monoclinic HfO2 (P21/c), Sr on Hf's site next to Ta on Hf's site, charge -2, spin 1/2, about C1 symmetry, nucleus: Ta with 7 O at 1.94 to 2.29 Å, part of the defect and with the most spin by DD-PBE0 on HSE06 geometries → net spin on the atom (in its Voronoi cell) 0.659 electrons